Computed values

Na3In2GaO6 (P-31m, trigonal), +1% uniaxial deformation along [0001]; r2SCAN+rVV10+SOC; calculated lowest direct band-gap energy E_dir: 2.878 eV
Al3P2As (Pmn2_1, orthorhombic), same cell size and shape as Ga3P2As; PBEsol; calculated lowest direct band-gap energy E_dir: 1.141 eV
Sn2GeSTe2 (P3m1, trigonal); HSE06; calculated lowest direct band-gap energy E_dir: 0.698 eV
Mg2ZnO3 (Cc, monoclinic), ε_biax = +2.4% in the (001) plane; DD-r2SCANH; calculated lowest direct band-gap energy E_dir: 5.518 eV
Ba2ZrGeO6 (Fm-3m, cubic); r2SCAN; calculated lowest direct band-gap energy E_dir: 4.483 eV
Mg2GeO4 (Imma, orthorhombic); sX-LDA; calculated lowest direct band-gap energy E_dir: 4.821 eV; vs observed: Mg2GeO4 (spinel, Fd-3m): optical gap = 5.1 eV (film, spectroscopic ellipsometry)
RbMgCl3 (Pm-3m, cubic); DD-r2SCANH; calculated lowest direct band-gap energy E_dir: 8.296 eV
AuSiAs (R3m, rhombohedral), +3% [11-20] uniaxial strain, lateral dimensions fixed; DD-RSH-CAM; calculated lowest direct band-gap energy E_dir: 1.927 eV
MgCdZnS3 (R3m, rhombohedral); HSE12s; calculated lowest direct band-gap energy E_dir: 2.979 eV
Ag2HgZrTe4 (I-42m, tetragonal); N12; calculated lowest direct band-gap energy E_dir: 0.449 eV
Sr3VPO8 (R3m, rhombohedral), 10 GPa; HSE06; calculated lowest direct band-gap energy E_dir: 5.896 eV
zinc-blende InP (F-43m, cubic), under +2.4% shear between [110] and [001]; PBE0-1/3; calculated lowest direct band-gap energy E_dir: 2.440 eV; vs observed: unstrained InP (F-43m): band gap = 1.35 eV (300 K)
Ge6SSeTe4 (P3m1, trigonal); HSE06; calculated lowest direct band-gap energy E_dir: 1.125 eV
Sn4CdSeTe4 (R3m, rhombohedral); r2SCAN (remark: doubtful: the gap is so narrow that the bands may be crossed or inverted); calculated lowest direct band-gap energy E_dir: 0.307 eV
tetragonal rutile SnO2, +2.4% uniaxial deformation along [001]; HSE06; calculated lowest direct band-gap energy E_dir: 2.616 eV; vs observed: unstrained SnO2 (tetragonal, P42/mnm): band gap = 3.54 eV (300 K)
AcHgO6I (P312, trigonal), ε_biax = +1.5% in the (0001) plane; HSE06; calculated lowest direct band-gap energy E_dir: 3.081 eV